bare W(110) surface, surface W atom (bonded to 10 W, and to Cl of the adsorbate; level with the adsorbate-free surface's top heavy atom; one of 3 alike) beside the adsorbed product of the step MoO2Cl2 → MoO2Cl* + Cl*, adsorbed at a surface density of 0.88 × 10¹⁴ per cm²
functional: RPBE ΔSCF on r2SCAN+rVV10 geometries
remark: its lab check passed, but had no case like this; the product may have lower forms
W 4f7/2 XPS peak position on a Fermi-referenced binding-energy scale calibrated with one measured line: 31.23 eV
W 4f7/2 binding energy shift relative to the substrate peak: -0.17 eV